DFT results

According to r2SCAN meta-GGA, LiGe3SbTe5 in R3m has a magnetic moment per atom of 0.0 μB per atom.